We ran r2SCAN on IrSi (Pnma, no. 62) (MnP prototype, b < a < c setting, pure shear stress on (100) along [010], other strains free to relax) and found that its shortest Ir-Si distance (among the unstrained crystal's neighbours, at the highest stress) is 2.37 Å, its longest Ir-Si distance (among the unstrained crystal's neighbours, at the highest stress) is 2.92 Å, its shortest Si-Si distance (among the unstrained crystal's neighbours, at the highest stress) is 2.57 Å, its longest Si-Si distance (among the unstrained crystal's neighbours, at the highest stress) is 2.76 Å, its shortest Ir-Ir distance (among the unstrained crystal's neighbours, at the highest stress) is 2.87 Å and its longest Ir-Ir distance (among the unstrained crystal's neighbours, at the highest stress) is 2.87 Å.